- excess carbon atom in a-Mo2C, one cell, most favorable site, Mo–2.12/2.13/2.17/2.19/2.26/2.34 Å, ZPE neglected: PBEsol on rescaled r²SCAN geometries (remark: not checked against measurements; a most stable site has a host atom moved to another place, and a lower one may have been missed; a learned potential made the glass) lowest-energy-site solution energy per atom vs. diamond -0.45 eV
- excess bromine atom in a-Ta2N, in one cell, at the most stable site, with nearby atoms Ta 2.50, Ta 2.74, Ta 2.75, N 2.87, N 2.87, Ta 2.90, Ta 2.91, Ta 2.92 Å away, without zero-point energy: r2SCAN (remark: not checked against measurements; a most stable site has a host atom moved to another place, and a lower one may have been missed; a learned potential made the glass) lowest site solution energy per atom referenced to gaseous Br2 0.44 eV
- an extra O atom in amorphous Ti38B25N37, in one cell, at the most stable site, with nearby atoms Ti 1.98, Ti 2.00, Ti 2.04, Ti 2.15 Å away, without zero-point energy: PBEsol on rescaled r²SCAN geometries (remark: not checked against measurements; a site's energy may be too low, if the glass itself settled; a most stable site has a host atom moved to another place, and a lower one may have been missed; a learned potential made the glass) solution energy Es per dissolved atom at the energetically preferred site, from O2 gas (spin S = 1) -4.36 eV
- excess carbon atom in a-Ta75Si25, one cell, most favorable site, Ta–2.11/2.12/2.19/2.21/2.29/2.31 Å, ZPE neglected: r2SCAN (remark: not checked against measurements; a learned potential made the glass) lowest-energy-site solution energy per atom vs. diamond -1.57 eV
- an extra Br atom in amorphous W2N, in one cell, at the most stable site, with nearby atoms W 2.55, W 2.68, W 2.73, N 2.89, W 2.93, W 2.95, W 3.21 Å away, without zero-point energy: r2SCAN (remark: not checked against measurements; a site's energy may be too low, if the glass itself settled; a most stable site has a host atom moved to another place, and a lower one may have been missed; a learned potential made the glass) lowest site solution energy per atom referenced to gaseous Br2 0.98 eV
- excess oxygen atom in a-Ni55W45, single model, ground-state site, W neighbours (2.06, 2.19, 2.21, 2.23, 2.46 Å), ZPE not included: r2SCAN (remark: not checked against measurements; the glass itself settled at a site, which makes this unsure; a cell of the glass isn't fully settled; a most stable site has a host atom moved to another place, and a lower one may have been missed; a learned potential made the glass) solution energy Es per dissolved atom at the energetically preferred site, from O2 gas (spin S = 1) -2.63 eV
- excess carbon atom in a-Ti47N33O20, one cell, most favorable site, Ti–2.07/2.21/2.26/2.27/2.31/2.62 Å, ZPE neglected: RPBE on rescaled r²SCAN geometries (remark: not checked against measurements; a site's energy may be too low, if the glass itself settled; a most stable site has a host atom moved to another place, and a lower one may have been missed; a learned potential made the glass) lowest-energy-site solution energy per atom vs. diamond -0.84 eV
- excess oxygen atom in a-W50Si20N30, averaged over supercells, no ZPE correction: r2SCAN (remark: not checked against measurements; a learned potential made the glass) solution energy Es per dissolved atom at the energetically preferred site, from O2 gas (spin S = 1) -3.27 eV